Calculated properties

Mg5Au6Sn [Cmmm] by r2SCAN -> unscreened Drude plasma energy 6.48 eV, lowest principal unscreened plasma frequency 5.88 eV, plasmonic quality factor −ε1/ε2 at 633 nm 1.5, solar absorptivity of the opaque material 18 %, fraction of daylight transmitted by a 10-nm-thick film 20 %, spectral extent of optical hyperbolicity 0.00 eV
AuBiNi [F-43m, No. 216] by r2SCAN -> unscreened Drude plasma energy 6.27 eV, lowest plasmon frequency 12.98 eV, plasmonic quality factor −ε1/ε2 at 633 nm 0.18, solar absorptivity of the opaque material 34 %, fraction of daylight transmitted by a 10-nm-thick film 19 %, mean interband ε″ (800–2500 nm) 31
Ga4La2ScZn3 [P-4m2, No. 115] by r2SCAN -> unscreened Drude plasma energy 2.86 eV, lowest principal unscreened plasma frequency 1.18 eV, lowest plasmon frequency 13.19 eV, plasmonic quality factor −ε1/ε2 at 633 nm 0.17, solar absorptivity of the opaque material 40 %, fraction of daylight transmitted by a 10-nm-thick film 21 %
Ga3Rh2 [I4/mmm, No. 139] by r2SCAN -> unscreened Drude plasma energy 4.12 eV, lowest principal unscreened plasma frequency 2.56 eV, lowest plasmon frequency 18.18 eV, solar absorptivity of the opaque material 46 %, fraction of daylight transmitted by a 10-nm-thick film 32 %, spectral extent of optical hyperbolicity 0.00 eV
AsBa2CaO6 [Fm-3m, No. 225] by r2SCAN -> unscreened Drude plasma energy 1.61 eV, lowest plasmon frequency 1.14 eV, transparency window width above the plasmon energy 0.00 eV, solar absorptivity of the opaque material 87 %, fraction of daylight transmitted by a 10-nm-thick film 96 %, mean interband ε″ (800–2500 nm) 2.7
SrZnSb2 [P4/nmm] by r2SCAN+rVV10 -> unscreened Drude plasma energy 4.45 eV, lowest principal unscreened plasma frequency 0.65 eV, lowest plasmon frequency 12.98 eV, solar absorptivity of the opaque material 52 %, fraction of daylight transmitted by a 10-nm-thick film 51 %, spectral extent of optical hyperbolicity 1.23 eV
AgIn11Sr [C2/m, No. 12] by r2SCAN -> unscreened Drude plasma energy 4.96 eV, lowest principal unscreened plasma frequency 4.76 eV, lowest plasmon frequency 10.81 eV, plasmonic quality factor −ε1/ε2 at 633 nm 1.3, solar absorptivity of the opaque material 18 %, fraction of daylight transmitted by a 10-nm-thick film 14 %
Mg3Rh2Zr [Amm2, No. 38] by r2SCAN -> unscreened Drude plasma energy 1.94 eV, lowest principal unscreened plasma frequency 1.79 eV, lowest plasmon frequency 12.92 eV, solar absorptivity of the opaque material 43 %, fraction of daylight transmitted by a 10-nm-thick film 24 %, spectral extent of optical hyperbolicity 0.00 eV
La4MgAgZn2 [R-3m] by r2SCAN -> unscreened Drude plasma energy 3.06 eV, lowest principal unscreened plasma frequency 2.97 eV, lowest plasmon frequency 4.84 eV, transparency window width above the plasmon energy 0.00 eV, plasmonic quality factor −ε1/ε2 at 633 nm 0.25, solar absorptivity of the opaque material 39 %
B4HfTa3 [Pmm2, No. 25] by r2SCAN -> unscreened Drude plasma energy 4.05 eV, lowest principal unscreened plasma frequency 3.18 eV, lowest plasmon frequency 22.45 eV, solar absorptivity of the opaque material 46 %, fraction of daylight transmitted by a 10-nm-thick film 26 %, spectral extent of optical hyperbolicity 0.00 eV
AcGa2Ni [Cmmm, No. 65] by r2SCAN -> unscreened Drude plasma energy 3.71 eV, lowest principal unscreened plasma frequency 2.02 eV, lowest plasmon frequency 12.82 eV, plasmonic quality factor −ε1/ε2 at 633 nm 0.11, solar absorptivity of the opaque material 45 %, fraction of daylight transmitted by a 10-nm-thick film 32 %
Hf4C2SbAs [P-6m2] by r2SCAN -> unscreened Drude plasma energy 3.81 eV, lowest principal unscreened plasma frequency 2.02 eV, lowest plasmon frequency 19.91 eV, plasmonic quality factor −ε1/ε2 at 633 nm 0.13, solar absorptivity of the opaque material 45 %, fraction of daylight transmitted by a 10-nm-thick film 33 %
Er2FeSi2 [C2/m, No. 12] by r2SCAN -> unscreened Drude plasma energy 1.22 eV, lowest principal unscreened plasma frequency 1.03 eV, lowest plasmon frequency 16.24 eV, solar absorptivity of the opaque material 50 %, fraction of daylight transmitted by a 10-nm-thick film 29 %, spectral extent of optical hyperbolicity 0.00 eV
Nb4AgGaC2 [P-6m2] by r2SCAN -> unscreened Drude plasma energy 3.56 eV, lowest principal unscreened plasma frequency 1.81 eV, lowest plasmon frequency 17.88 eV, solar absorptivity of the opaque material 44 %, fraction of daylight transmitted by a 10-nm-thick film 27 %, spectral extent of optical hyperbolicity 0.00 eV
Ac2Ga2S [R-3m, No. 166] by r2SCAN+rVV10 -> unscreened Drude plasma energy 2.86 eV, lowest principal unscreened plasma frequency 2.65 eV, lowest plasmon frequency 12.49 eV, solar absorptivity of the opaque material 55 %, fraction of daylight transmitted by a 10-nm-thick film 29 %, spectral extent of optical hyperbolicity 0.00 eV
Ag3Au4Ga [Immm] by r2SCAN -> unscreened Drude plasma energy 7.41 eV, lowest principal unscreened plasma frequency 7.01 eV, plasmonic quality factor −ε1/ε2 at 633 nm 2.2, solar absorptivity of the opaque material 21 %, fraction of daylight transmitted by a 10-nm-thick film 43 %, spectral extent of optical hyperbolicity 0.00 eV
AlGeW [F222, No. 22] by r2SCAN -> unscreened Drude plasma energy 3.34 eV, lowest principal unscreened plasma frequency 3.10 eV, lowest plasmon frequency 20.21 eV, solar absorptivity of the opaque material 53 %, fraction of daylight transmitted by a 10-nm-thick film 20 %, spectral extent of optical hyperbolicity 0.00 eV
Ge2Tc4Th [Cmmm, No. 65] by r2SCAN -> unscreened Drude plasma energy 3.04 eV, lowest principal unscreened plasma frequency 1.92 eV, lowest plasmon frequency 15.71 eV, solar absorptivity of the opaque material 45 %, fraction of daylight transmitted by a 10-nm-thick film 14 %, spectral extent of optical hyperbolicity 0.00 eV
IrYZn2 [Pnma, No. 62] by r2SCAN -> unscreened Drude plasma energy 2.64 eV, lowest principal unscreened plasma frequency 2.25 eV, lowest plasmon frequency 13.59 eV, solar absorptivity of the opaque material 46 %, fraction of daylight transmitted by a 10-nm-thick film 25 %, spectral extent of optical hyperbolicity 0.00 eV
Cu4HfZn4 [I4/mmm, No. 139] by r2SCAN -> unscreened Drude plasma energy 5.60 eV, lowest principal unscreened plasma frequency 4.32 eV, lowest plasmon frequency 11.76 eV, plasmonic quality factor −ε1/ε2 at 633 nm 0.25, solar absorptivity of the opaque material 34 %, fraction of daylight transmitted by a 10-nm-thick film 20 %
Ir3PY [I4mm, No. 107] by r2SCAN -> unscreened Drude plasma energy 3.53 eV, lowest principal unscreened plasma frequency 2.81 eV, plasmonic quality factor −ε1/ε2 at 633 nm 0.12, solar absorptivity of the opaque material 40 %, fraction of daylight transmitted by a 10-nm-thick film 23 %, mean interband ε″ (800–2500 nm) 46
NiTi2 [I4/mcm, No. 140] by r2SCAN -> unscreened Drude plasma energy 2.24 eV, lowest principal unscreened plasma frequency 2.06 eV, lowest plasmon frequency 16.42 eV, plasmonic quality factor −ε1/ε2 at 633 nm 0.04, solar absorptivity of the opaque material 40 %, fraction of daylight transmitted by a 10-nm-thick film 21 %
C2Nb3ScSn2 [P3m1, No. 156] by r2SCAN -> unscreened Drude plasma energy 4.22 eV, lowest principal unscreened plasma frequency 2.18 eV, lowest plasmon frequency 17.54 eV, solar absorptivity of the opaque material 44 %, fraction of daylight transmitted by a 10-nm-thick film 26 %, spectral extent of optical hyperbolicity 0.00 eV
Ir4La2MgSi3 [P-4m2, No. 115] by r2SCAN -> unscreened Drude plasma energy 3.76 eV, lowest principal unscreened plasma frequency 3.35 eV, lowest plasmon frequency 16.21 eV, solar absorptivity of the opaque material 48 %, fraction of daylight transmitted by a 10-nm-thick film 26 %, spectral extent of optical hyperbolicity 0.00 eV